[DFT-HSE06] RuIr2 (space group I4/mmm), on the lattice of RuPt2: theoretical energy band gap = 0.00 eV
[SevenNet-l3i5 (machine-learned potential)] ordered Ti0.5Hf0.5B (space group Amm2): formation energy = -0.78 eV/atom
[PET-OMAD-S (machine-learned potential)] Nb2V3Al (space group R-3m), -1.2% biaxial strain in the (11-20) plane (remark: without LO-TO splitting): highest phonon wavenumber at q = 0 (without LO–TO splitting) = 458 1/cm
[DFT-PBEsol] ordered Ti3In0.5Ga0.5 (space group P-6m2): softest optical mode frequency at q = 0 (negative if unstable) = 109.0 1/cm
[DFT-r2SCAN] Mg3Zn5S5Se3 (space group P3m1) (remark: without LO-TO splitting): highest phonon wavenumber at q = 0 (without LO–TO splitting) = 414 1/cm
[DFT-PBEsol] KTlO2 (space group P-3m1): V/N = 15.8 Å3/atom
[PET-OMAD-S (machine-learned potential)] Mg5S3SeTe (space group Imm2), at 0.5 GPa: V/N = 24.9 Å3/atom
[DFT-HSE06] ordered Ta0.5Nb0.5N (space group P-62m): density of states N(E) averaged over approximately EF ± 0.4 eV = 0.031 states/eV per atom